Crystal  Symmetry  Method  Result
perovskite KUO3  -  r2SCAN+U  mean on-site force constant Φ_ii of K 35 N/m; mean on-site force constant Φ_ii of U 469 N/m; mean on-site force constant Φ_ii of O 125 N/m
azurite (Cu3(CO3)2(OH)2)  -  r2SCAN  mean on-site force constant Φ_ii of Cu 234 N/m; mean on-site force constant Φ_ii of H 272 N/m; mean on-site force constant Φ_ii of C 879 N/m; mean on-site force constant Φ_ii of O 414 N/m
tristrontium dibismuthide  R-3, no. 148  r2SCAN+rVV10  mean on-site force constant Φ_ii of Sr 53 N/m; mean on-site force constant Φ_ii of Bi 64 N/m
α-dibismuth tritelluride  -  r2SCAN+rVV10  mean on-site force constant Φ_ii of Bi 73 N/m; mean on-site force constant Φ_ii of Te 68 N/m
Ga2O3  P63/mmc  r2SCAN  mean on-site force constant Φ_ii of Ga 297 N/m; mean on-site force constant Φ_ii of O 248 N/m
PO2F  P212121  r2SCAN+rVV10  mean on-site force constant Φ_ii of P 1071 N/m; mean on-site force constant Φ_ii of O 431 N/m; mean on-site force constant Φ_ii of F 276 N/m
Cu(IO3)2  P21  r2SCAN  mean on-site force constant Φ_ii of Cu 189 N/m; mean on-site force constant Φ_ii of I 572 N/m; mean on-site force constant Φ_ii of O 210 N/m
sodium ozonide  Imm2, no. 44  r2SCAN  mean on-site force constant Φ_ii of Na 50 N/m; mean on-site force constant Φ_ii of O 277 N/m